Task: estimate the r²SCAN on HSE06 geometries result for Re on Al's site in wurtzite AlN (P63mc) (charge +3, spin 1/2, about Cs symmetry, nucleus: N with 1 Re at 1.89 Å and 3 Al at 2.01 to 2.02 Å, 1.89 Å from the atom with the most spin).
Answer: quadrupolar coupling constant C$_Q$ for nitrogen-14 -1.21 MHz and spin-up minus spin-down electron count in the atom's Voronoi cell 0.080 electrons